We ran revPBE on Li2NaPb in Fm-3m, No. 225 and found that its average volume per atom is 23.0 Å³/atom. We ran r2SCAN meta-GGA on FeCo2Ni in P-6m2, No. 187 and found that its density of states within about 0.2 eV of the Fermi energy is 0.777 states/eV per atom, its mean carrier speed at the Fermi energy is 3.388 10⁵ m/s, its spin polarization P close to the Fermi level is -66.85 % and its maximum local spin moment is 2.706 μ_B.